formula  case  theory  remark  result
ferroelectric orthorhombic HfO2  Ta-Y pair (Ta_Hf–Y_Hf), in its lowest form at each charge  DD-r2SCAN  not checked against measurements  relaxation volume of the defect with charge 0 3.6 Å^3; slope of the defect formation energy versus biaxial strain in the (001) plane (tensile positive) for charge state 0 -71 meV/%; slope of defect formation energy vs. axial tensile strain, uniaxial stress in the [100] direction, q = 0 -24 meV/%
Si  Sb-C pair (Sb_Si–C_i), in its lowest form at each charge  r2SCAN meta-GGA  -  trace of the relaxation volume tensor for q = +1, E_F at the VBM 20.9 Å^3; relaxation volume for q = +1, E_F at the CBM 18.0 Å^3; biaxial strain coefficient of the defect formation energy ((001) plane, tensile positive), lowest value over all orientations, charge state +1, Fermi energy at the valence-band edge -246 meV/%; largest (most positive) strain derivative of the formation energy among defect orientations, (001) biaxial tension, charge state +1, Fermi level at the valence band maximum 13 meV/%; minimum ∂E_form/∂ε over orientations, uniaxial tension along [110] with lateral relaxation, charge state +1, Fermi level at E_v -126 meV/%; maximum strain derivative of the defect formation energy over orientations, uniaxial tension along [110], charge state +1, Fermi level at the VBM 47 meV/%
4H-SiC  Mg-Mg pair (Mg_Si–Mg_Si), in its lowest form at each charge  DD-r2SCAN  the spin is unsure; not checked against measurements  trace of the relaxation volume tensor for q = -1, E_F at the VBM 15.2 Å^3; relaxation volume for q = -1, E_F at the CBM 14.7 Å^3; strain derivative of the defect formation energy, dE_f/dε, for biaxial tension in the (001) plane, q = -1, E_F at the VBM -394 meV/%; minimum ∂E_form/∂ε over orientations, uniaxial tension along [100] with lateral relaxation, charge state -1, Fermi level at E_v -178 meV/%; maximum strain derivative of the defect formation energy over orientations, uniaxial tension along [100], charge state -1, Fermi level at the VBM -137 meV/%
α-Al2O3  La-La pair (La_Al–La_Al), in its lowest form at each charge  r2SCAN meta-GGA  not checked against measurements  relaxation volume of the defect with charge 0 35.7 Å^3; slope of the defect formation energy versus biaxial strain in the (001) plane (tensile positive) for charge state 0 -1218 meV/%; strain derivative of the defect formation energy for uniaxial stress along [100] (tensile strain positive), charge state 0, minimum over defect orientations -455 meV/%; highest slope of formation energy vs. tensile strain among defect orientations, uniaxial stress along [100], charge 0 -414 meV/%